Formula  Space group  Case  Functional  ⟨dNN⟩ [Å]  Geometric slab thickness excluding atomic radii [Å]  Minimum nearest-neighbour distance [Å]
CoSbS  P213  (001) surface, 11.7 Å film  DFT (PBE)  2.319  10.29  2.169